First-principles data

tetragonal AuCu2SiS4 [#121] by PET-MAD-S 1.6 (machine-learned potential) (remark: without LO-TO splitting) → highest Γ-point phonon frequency 472 1/cm
Y2BiO2 [I4/mmm], -2.4% biaxial strain in the (100) plane by GGA-PBEsol (remark: without LO-TO splitting) → highest Γ-point phonon frequency 545 1/cm
MoZn2Al [P4/mmm], +1.5% shear strain between [100] and [001] by DFT-LDA (remark: without LO-TO splitting) → highest Γ-point phonon frequency 346 1/cm
tetragonal In2SbP [#115] by r²SCAN (remark: without LO-TO splitting) → highest Γ-point phonon frequency 279 1/cm
VPd7 [I4/mmm], +2% uniaxial strain along [110] by r²SCAN (remark: without LO-TO splitting) → highest Γ-point phonon frequency 229 1/cm
tetragonal SrCuAlSi2 [#119] by MACE-MPA-0 (machine-learned potential) (remark: without LO-TO splitting) → highest Γ-point phonon frequency 338 1/cm
tetragonal VAu [#129], pressurized to 8 GPa by r²SCAN (remark: without LO-TO splitting) → highest Γ-point phonon frequency 304 1/cm
monoclinic GeSe2O6 [#14], (100)-plane biaxial strain: +0.5% by r²SCAN (remark: without LO-TO splitting) → highest Γ-point phonon frequency 857 1/cm
cubic PtAg3 [#221] by PET-OMAD-S (machine-learned potential) (remark: without LO-TO splitting) → highest Γ-point phonon frequency 188 1/cm
NbW3 [Immm] by GGA-PBEsol (remark: without LO-TO splitting) → highest Γ-point phonon frequency 263 1/cm
tetragonal Ta4AlW5 [#123] by r²SCAN (remark: without LO-TO splitting) → highest Γ-point phonon frequency 349 1/cm
FrRbAg2Te2 [P-3m1] by GGA-PBEsol (remark: without LO-TO splitting) → highest Γ-point phonon frequency 140 1/cm
Hf2TiSe4Te2 [P3m1], +4.5% shear strain between [11-20] and [0001] by r2SCAN+D3(BJ) (remark: without LO-TO splitting) → highest Γ-point phonon frequency 286 1/cm
cubic K2HfTaO6 [#225] by GGA-PBEsol (remark: without LO-TO splitting) → highest Γ-point phonon frequency 862 1/cm
cubic Pt7Ag [#225] by r²SCAN (remark: without LO-TO splitting) → highest Γ-point phonon frequency 212 1/cm
orthorhombic Zn3Ag [#65], at the lattice parameters of Cd3Ag by PET-OMat-S (machine-learned potential) (remark: without LO-TO splitting) → highest Γ-point phonon frequency 71 1/cm
LiBSe2 [I-42d], at 4.5 GPa by GGA-PBEsol (remark: without LO-TO splitting) → highest Γ-point phonon frequency 651 1/cm
orthorhombic B2NP [#31], pressurized to 3 GPa by GGA-PBEsol (remark: without LO-TO splitting) → highest Γ-point phonon frequency 1011 1/cm
In2Te [C2/m], -3% biaxial strain in the (001) plane by GGA-PBEsol (remark: without LO-TO splitting) → highest Γ-point phonon frequency 134 1/cm
SnCd3SSe3 [R3m], at 0.5 GPa by SevenNet-l3i5 (machine-learned potential) (remark: without LO-TO splitting) → highest Γ-point phonon frequency 205 1/cm
monoclinic Ta2WO8 [#8], at the lattice parameters of V2WO8 by r²SCAN (remark: without LO-TO splitting) → highest Γ-point phonon frequency 1132 1/cm
orthorhombic K2MgH3F [#71], (001)-plane biaxial strain: +1% by r²SCAN (remark: without LO-TO splitting) → highest Γ-point phonon frequency 1176 1/cm
trigonal NaGaPH [#156] by PET-MAD-S 1.6 (machine-learned potential) (remark: without LO-TO splitting) → highest Γ-point phonon frequency 1519 1/cm
Sr2Fe2OSe2F2 [I4/mmm], at 12 GPa by GGA-PBEsol (remark: without LO-TO splitting) → highest Γ-point phonon frequency 532 1/cm
rhombohedral PdHgF6 [#148] by r²SCAN (remark: without LO-TO splitting) → highest Γ-point phonon frequency 571 1/cm
tetragonal TiS [#109] by BLYP (remark: without LO-TO splitting) → highest Γ-point phonon frequency 352 1/cm
rhombohedral Na2PbHgCl6 [#146], ε = +1.5% along [1-100], all other strain components zero by r²SCAN (remark: without LO-TO splitting) → highest Γ-point phonon frequency 237 1/cm
B2 TiCo, +2.25% shear, axes [001] and [110] by MEAM (force field) (remark: without LO-TO splitting) → highest Γ-point phonon frequency 318 1/cm
tetragonal Ni8Sn [#139], (001)-plane biaxial strain: -3% by GGA-PBEsol (remark: without LO-TO splitting) → highest Γ-point phonon frequency 308 1/cm
orthorhombic Ti2PtPd [#65] by GGA-PBEsol (remark: without LO-TO splitting) → highest Γ-point phonon frequency 285 1/cm
orthorhombic PdSi, under biaxial strain of -3% in the (001) plane, other dimensions fixed by HSE (remark: without LO-TO splitting) → highest Γ-point phonon frequency 429 1/cm
tetragonal Ba2Ag2SeTeCl2 [#99] by PET-MAD-S 1.6+D3(BJ) (machine-learned potential) (remark: without LO-TO splitting) → highest Γ-point phonon frequency 226 1/cm